AlMg₁₄Mn (P6̄m2) / r2SCAN / magnetic polarization J: 0.13 T / spin polarisation P(EF): -17 %